Nb4P4SeS3 [C2] by PBEsol (remark: doubtful: the average over energy may be far from the value at the Fermi level itself, and can even change the other way) → density of states within about 0.4 eV of the Fermi level 0.509 states/eV per atom
BiSb3Se3Te3 [Cm] by r²SCAN (remark: doubtful: it includes the strain energy of another functional's geometry) → formation energy -0.22 eV/atom